Calculated properties

According to HSE06, PbNbNBr4 in C2 has a calculated bandgap energy of 1.77 eV.

According to r²SCAN, MnRuP in P-62m has a calculated bandgap energy of 0.00 eV.

According to HSE06, NaBiF4 (sodium bismuth fluoride) in #143 has a calculated bandgap energy of 6.36 eV.

According to HSE06, cubic perovskite barium metasilicate in Pm-3m, no. 221 has a calculated bandgap energy of 3.26 eV.

According to HSE06, SnRbCl<sub>2</sub>F in Cmcm, no. 63 has a calculated bandgap energy of 4.40 eV.

According to PBEsol, Sr2RhPtH6 in Fm-3m has a calculated bandgap energy of 0.00 eV.

According to G0W0 with spin-orbit coupling, MgBiO<sub>2</sub>Cl in Cmcm, no. 63 has a calculated bandgap energy of 4.96 eV.

According to HSE06, LiKSe<sub>3</sub> in Cmc2<sub>1</sub>, no. 36 has a calculated bandgap energy of 0.64 eV.

At the r²SCAN level, Zr<sub>5</sub>Sb<sub>3</sub>Se in P6<sub>3</sub>/mcm, no. 193 shows a calculated bandgap energy of 0.00 eV.

At the r²SCAN level, PdCa<sub>2</sub>H<sub>6</sub> in Fm-3m, no. 225 shows a calculated bandgap energy of 0.00 eV.

At the HSE06 level, Sn<sub>3</sub>SeS<sub>2</sub> in Ama2, no. 40 shows a calculated bandgap energy of 0.86 eV.

According to r²SCAN+rVV10, Bi<sub>3</sub>O<sub>2</sub>S<sub>3</sub> in I4/mmm, no. 139 has a calculated bandgap energy of 0.52 eV.

At the HSE06 level, TlSmSe2 in R-3m (remark: 4f levels left out) shows a calculated bandgap energy of 1.67 eV.

According to r²SCAN+rVV10, Sn<sub>2</sub>PbSeI<sub>4</sub> in I4/mcm, no. 140 has a calculated bandgap energy of 1.17 eV.

According to DD-r²SCANH with spin-orbit coupling, PtK<sub>2</sub>P<sub>2</sub> in Cmcm, no. 63 has a calculated bandgap energy of 1.27 eV.

According to r²SCAN+rVV10, Ga<sub>2</sub>Si<sub>3</sub>O<sub>7</sub> in Cmc2<sub>1</sub>, no. 36 has a calculated bandgap energy of 0.86 eV.

At the HSE06 level, Ge2I3Br in R-3m shows a calculated bandgap energy of 2.43 eV.

At the HSE06 level, InLi<sub>4</sub>NaO<sub>4</sub> in C2/m, no. 12 shows a calculated bandgap energy of 4.78 eV.

At the DD-r²SCANH level, Na2TiO3 in C2/c shows a calculated bandgap energy of 7.01 eV.

According to r²SCAN, KCdAs3O6 in P3 has a calculated bandgap energy of 2.68 eV.

According to HSE06, NaTlBi2Se4 in R-3m has a calculated bandgap energy of 1.04 eV.

At the r²SCAN level, ZnTl<sub>2</sub>Br<sub>4</sub> in P2<sub>1</sub>, no. 4 shows a calculated bandgap energy of 3.90 eV.

At the HSE06+D3 level, AlNa<sub>3</sub>P<sub>2</sub> in Ibam, no. 72 shows a calculated bandgap energy of 2.29 eV.

At the r²SCAN level, GaZnLi in Cmcm, no. 63 shows a calculated bandgap energy of 0.00 eV.

At the r²SCAN level, KBH4 in P63mc shows a calculated bandgap energy of 6.60 eV.

According to PBE0, RbTaO<sub>4</sub>H<sub>2</sub> in P31m, no. 157 has a calculated bandgap energy of 5.72 eV.

According to PBEsol, AuMgSc<sub>2</sub> in Fm-3m, no. 225 has a calculated bandgap energy of 0.00 eV.

According to HSE06, AuLiS<sub>2</sub> in P4<sub>2</sub>/mmc, no. 131 has a calculated bandgap energy of 1.08 eV.

According to HSE06, InYS<sub>3</sub> in R3m, no. 160 has a calculated bandgap energy of 2.02 eV.

According to HSE06, K<sub>2</sub>WO<sub>4</sub> (potassium tungstate) in C2/m, no. 12 has a calculated bandgap energy of 6.28 eV.

At the HSE06 level, HfKCsCl<sub>6</sub> in F-43m, no. 216 shows a calculated bandgap energy of 5.52 eV.

According to r²SCAN+rVV10, Ac<sub>4</sub>As<sub>3</sub>Br in Pm-3m, no. 221 has a calculated bandgap energy of 0.00 eV.